DFT results

hafnium(IV) carbide in Fm-3m, Pt solute, chemical potentials bounded by the elemental phases or spontaneous vacancy formation, competing compounds not considered by PBEsol on r²SCAN geometries (remark: the same calculation in r2SCAN missed its lab check; this route is in doubt) => activation energy for Hf-vacancy-mediated diffusion at equilibrium under Hf-rich conditions, referenced to the most stable site 13.15 eV, activation energy for Hf-vacancy-mediated diffusion at equilibrium under C-rich conditions, referenced to the most stable site 10.50 eV